DFT results

compound & symmetry & functional & magnetization M [μ_B/atom] \\
\hline
ZnIn2Se4 & I-4 & r²SCAN+rVV10 & 0.00 \\
SrMgFe$_4$O$_7$ & Cc & r²SCAN+U & 0.00 \\
CuMg$_2$InSe$_4$ & Cm & r²SCAN+rVV10 & 0.00 \\
Pb$_4$Zr$_3$TiO$_{12}$ & Pm & r2SCAN & 0.00 \\